Compound	Space group	Functional	Remark	Debye temperature from elastic wave velocities [K]
Y4O4TeSe	Cmmm	MACE-MPA-0 (machine-learned potential)	-	258.3
ordered MgSe0.5S0.5	Cm	PET-MAD-S 1.6 (machine-learned potential)	-	299.7
TiAlGa2O6	R3	MACE-MPA-0 (machine-learned potential)	-	609.0
K4NaAgCl6	Cmmm	PET-OMat-S (machine-learned potential)	-	212.5
InAlO3	Cm	SevenNet-0 (machine-learned potential)	-	379.5
ZrIrNi2Si4	Pm	PET-OMat-S (machine-learned potential)	-	387.3
GaB3SbP3	R3m	PBEsol	doubtful: the k-mesh, or the interpolation on it, may be too coarse	604.0
PdNiGaAl	P4mm	PBEsol	-	358.6
Zn2Hg2S3Se	Pmm2	Stillinger-Weber (force field)	-	223.5
HfGeSi4N8	Pm	GFN1-xTB (tight binding)	-	434.4
Al2AsP	P-4m2	GFN1-xTB (tight binding)	-	393.0
LiAg3Mg2C4O12	P1	SevenNet-l3i5 (machine-learned potential)	-	305.0
ordered Sn0.5Si0.5O2	C2221	PBEsol	-	264.5
In2GaAl2Sb5	Imm2	PBE	-	231.6
ordered Sn0.75Si0.25	P-4m2	PET-OMat-S (machine-learned potential)	-	236.8
ordered Sc0.75Al0.25N	Pm-3m	RPBE	-	893.0
CdHgS2	P-4m2	PET-OMAD-S (machine-learned potential)	-	182.4
Hf4CN	Cmmm	PBE	-	370.7
InAlGa2O6	R3	MACE-MPA-0 (machine-learned potential)	-	564.8
Ga5AlP3As3	Pm	GFN1-xTB (tight binding)	-	328.3
GaAl2AsSb2	Imm2	MACE-MPA-0 (machine-learned potential)	-	271.0
In6As3Sb2P	P31m	PBEsol	doubtful	213.1
Hg2As3I	C2/c	PBEsol	-	169.9
AgCuBr2	R3m	PBE	-	109.7